First-principles data

1. Cd3 S1 Se3 Zn1 in P3m1, bismuth at the selenium position (site 2 of 3), 1 of 12 replaced: PBEsol (remark: doubtful: the moment doesn't fit the electron count, so bands are partly filled on this k-mesh) total spin magnetic moment of the cell 0.667 μ_B, highest spin magnetic moment among all atomic sites 0.185 μ_B
2. Ta4MoCr in P4/mmm, neutral Ta-on-Cr antisite, 24-atom cell: HSE12s average DOS within approximately ±0.4 eV of the Fermi level 0.868 states/eV per atom
3. As1 Cd1 P1 Sr2 in Cmc21: r2SCAN+D4 hole conductivity effective mass (directional harmonic mean) 0.355 m₀
4. RhPSe in P213: HSE03 median of the energy distribution of optical transitions 3.761 eV
5. Cu3 P2 Y1 in C2/m: PBEsol formation energy per atom -0.6 eV/atom
6. Fe2 Ge2 Yb1(1 0 0) in I4/mmm, thickness t = 5.8 Å: HISS average DOS within approximately ±0.2 eV of the Fermi level 0.266 states/eV per atom, spin polarization near the Fermi level -1.89 %
7. Au1 Ni1 Sn6(10-10) in R-3, thickness t = 5.5 Å: r2SCAN work function φ 4.3 eV
8. La3 Lu1 O9 Y2 in P3m1, neutral yttrium vacancy defect (site 2 of 2), 45 atoms/cell: r2SCAN avg. 1NN radial relaxation around the defect (+ outward, − inward) 0.291 Å, maximum host-atom displacement Δr_max 0.803 Å
9. Al2 In1 Ni3(1 1 0) in P4/mmm, thickness t = 4.1 Å: PBEsol γ_surf 1.6 J/m^2
10. Nb1 Se4 in C2/c, tantalum at the niobium position, 1 of 6 replaced: HSE06 (remark: doubtful: the cells may differ in a second way, such as a distortion that only some of them made, so their differences needn't come from the stated change) average DOS within approximately ±0.4 eV of the Fermi level 0.131 states/eV per atom
11. B2 Co2 Nd1 in I4/mmm: PET-OMat-S (machine-learned potential) formation energy per atom -0.5 eV/atom
12. RhPt2 in I41/amd, (101) surface, 7.6 Å film: HSE06 theoretical electronic band gap 0.0 eV
13. Au1 Sc1 Sn1 in P63mc: r2SCAN average DOS within approximately ±0.2 eV of the Fermi level 0.225 states/eV per atom
14. Mn4 P2 U1(1 0 0) in P42/mnm, thickness t = 10.4 Å: HISS (remark: doubtful) average DOS within approximately ±0.2 eV of the Fermi level 0.264 states/eV per atom
15. potassium manganese chloride (KMnCl3) in I4/mcm, sulfur at the chlorine position (2-fold site), 1 of 24 replaced: r2SCAN+rVV10 total spin magnetic moment of the cell 1 μ_B, highest spin magnetic moment among all atomic sites 4.484 μ_B
16. C1 Sc1 Se1 Y1 in P-3m1, arsenic at the carbon position (next to 6 Sc), 1 of 8 replaced: r2SCAN average DOS within approximately ±0.4 eV of the Fermi level 0.161 states/eV per atom